r2SCAN+rVV10 predicts that an Au-for-Al substitution in L12 trinickel aluminide (1 in 8) has a substitutional energy of 2.68 eV.

DFT (r2SCAN) predicts that a Mg-for-Sn substitution (4-fold site) in Ba₂Pd₄Sn₃Bi (P4̄m2) (1 in 9) has a substitutional energy of 0.12 eV.

DFT-LDA gives a P-for-Te substitution (site 1 of 2) in Zr₃SSe₃Te₂ (P3m1) (1 in 8) (remark: doubtful: it includes the strain energy of another functional's geometry) a substitutional energy of 0.94 eV.

optB88-vdW predicts that a W-for-Sc substitution (next to 9 Ag and 1 Au) in Sc₂AuAg₃ (P4mm) (1 in 8) (remark: doubtful: it includes the strain energy of another functional's geometry) has a substitutional energy of 3.72 eV.